Calculated properties

According to PET-OMat-S (machine-learned potential), Sn incorporated on the As sublattice (Sn(As)) in ordered InP0.75As0.25 (space group Pmm2, No. 25) (1 in 4) has a substitution energy of 1.42 eV.
According to SevenNet-l3i5 (machine-learned potential), C incorporated on the O sublattice (C(O)) in La6NOSn2 (space group Fm-3m, No. 225) (1 in 4) has a substitution energy of 5.19 eV.